DFT results

HF/H3PO4-driven Si-O bond-breaking step of Si(OH)2-O within the strained SiO2 model ring Si(OH)2O(SiH2O)2, in water, 3 extra explicit H2O, [preassociated etchant] = 1 M, associative mechanism; B3LYP-D4/C-PCM (remark: this method missed its lab check); free energy rise between the two structures that determine the ωB97M-V barrier (25 °C): 44.9 kJ mol⁻¹
cleavage of the Zr–O bond by aqueous OH⁻ in the Zr(OH)3-OZr(OH)3 cluster model of ZrO2, no extra explicit waters, [etchant] = 1 mol/L, by hydrolysis; B3LYP-D4/C-PCM (remark: this method missed its lab check; the metal has fewer neighbors than in many solids, so may react far more easily than its film; the metal may hold too few waters; with so few waters the barrier may be far off; ωB97M-V's barriers on metals are below measured ones; forms with a further bridge, which can be much lower, were left out); free energy rise between the two structures that determine the ωB97M-V barrier (25 °C): 75.5 kJ mol⁻¹
Ga–O bond scission in Ga(OH)2(H2O)–OZn(OH)(H2O)2 (cluster model of In-, Ga-, Zn- or Sn-based oxides like IGZO or ITO) by HCl in water, 3 more waters included explicitly, 1 mol dm⁻³ etchant with its components already associated, metal first takes up the new ligand; B3LYP-D4/C-PCM (remark: this method missed its lab check; the metal has fewer neighbors than in many solids, so may react far more easily than its film; the metal may hold too few waters; ωB97M-V's barriers on metals are below measured ones; forms with a further bridge, which can be much lower, were left out); free energy rise between the two structures that determine the ωB97M-V barrier (25 °C): 47.8 kJ mol⁻¹
the aqueous cleavage of the B-N bond of B(NH2)2-NHB(NH2)2 (a cluster model of boron nitride) by H3PO4, 3 further explicit waters, etchant at 1 mol/L, associative path; B3LYP-D4/C-PCM (remark: this method missed its lab check; probably overstates the barrier, as another protonated group would leave first); free energy rise between the two structures that determine the ωB97M-V barrier (25 °C): 55.9 kJ mol⁻¹
SiGe cluster model GeH(SiH3)2-H undergoing Ge-H oxidation by aqueous HO2⁻, oxidation by a one-step mechanism, 1 mol dm⁻³ etchant, 3 explicit water molecules added; B3LYP-D4/C-PCM (remark: this method missed its lab check; ωB97M-V's barriers for Ge and SiGe are far above those from measured etch rates); free energy rise between the two structures that determine the ωB97M-V barrier (25 °C): 106.6 kJ mol⁻¹
aqueous cleavage of the Si-N bond of Si(OH)2F-NHSiH3 (a cluster model of silicon nitride) by the HO2⁻ anion with its O-O bond intact, 3 added explicit waters, c(etchant) = 1 mol/L, along the associative path; B3LYP-D4/C-PCM (remark: this method missed its lab check; ωB97M-V's Si-N barriers are far below those from measured etch rates); free energy rise between the two structures that determine the ωB97M-V barrier (25 °C): 50.6 kJ mol⁻¹
aqueous cleavage of the Ti-N bond of Ti(OOH)(OH)2-NHTi(OH)3 (a cluster model of titanium nitride in peroxide) by HCl, 3 more waters included explicitly, 1 mol dm⁻³ etchant with its components already associated, metal first takes up the new ligand; B3LYP-D4/C-PCM (remark: this method missed its lab check; rough, as its top isn't a saddle; the metal has fewer neighbors than in many solids, so may react far more easily than its film; the metal may hold too few waters; ωB97M-V's barriers on metals are below measured ones; forms with a further bridge, which can be much lower, were left out); free energy rise between the two structures that determine the ωB97M-V barrier (25 °C): 42.9 kJ mol⁻¹
cleavage of the B–O bond in the borosilicate glass model cluster BF2–OSi(OH)3 by aqueous H3PO4 in the presence of H3O⁺, 3 extra explicit H2O, [preassociated etchant] = 1 M, associative mechanism; B3LYP-D4/C-PCM (remark: this method missed its lab check); free energy rise between the two structures that determine the ωB97M-V barrier (25 °C): 59.7 kJ mol⁻¹
the aqueous cleavage of the Si-H bond of SiF3-H by HF with H3O⁺, 3 further explicit waters, etchant at 1 mol/L, its parts already together, associative path; B3LYP-D4/C-PCM (remark: this method missed its lab check); free energy rise between the two structures that determine the ωB97M-V barrier (25 °C): 89.0 kJ mol⁻¹
Zn–S bond oxidation in Zn(OH)(H2O)2-SH (ZnS cluster model) by aqueous Br2, multistep oxidation in 1 M etchant with 3 extra explicit solvent waters; B3LYP-D4/C-PCM (remark: this method missed its lab check; the metal has fewer neighbors than in many solids, so may react far more easily than its film; the metal may hold too few waters; ωB97M-V's barriers on metals are below measured ones); free energy rise between the two structures that determine the ωB97M-V barrier (25 °C): 51.8 kJ mol⁻¹
aqueous cleavage of the Ge-Si bond of Ge(OH)-Si at a corner of a ten-atom cage cut from silicon and capped with H, as on a (111) face, with Si elsewhere (a cluster model of SiGe) by water, direct reaction in pure water with 3 more waters included explicitly, no intermediate adduct; B3LYP-D4/C-PCM (remark: this method missed its lab check; ωB97M-V's barriers for Ge and SiGe are far above those from measured etch rates); free energy rise between the two structures that determine the ωB97M-V barrier (25 °C): 160.5 kJ mol⁻¹
aqueous Ge-O scission with the HF/H3O⁺ pair as the etchant (GeH(SiH3)2-OH cluster for SiGe), 3 extra explicit H2O, [preassociated etchant] = 1 M, associative mechanism; B3LYP-D4/C-PCM (remark: this method missed its lab check; rough, as its top isn't a saddle); free energy rise between the two structures that determine the ωB97M-V barrier (25 °C): 14.7 kJ mol⁻¹
the aqueous cleavage of the Si-O bond of Si(NH2)3-OSiH3 (a cluster model of silicon oxynitride) by H2PO4⁻, 3 further explicit waters, etchant at 1 mol/L, associative path; B3LYP-D4/C-PCM (remark: this method missed its lab check; probably overstates the barrier, as another protonated group would leave first); free energy rise between the two structures that determine the ωB97M-V barrier (25 °C): 83.1 kJ mol⁻¹